Simulation summary

Cd4Hg2S4TeSe in P1, No. 1 | DFT-LDA | ΔE_mix vs. Cm Cd2HgS2Te and Cm Cd2HgS2Se 2.101 meV per atom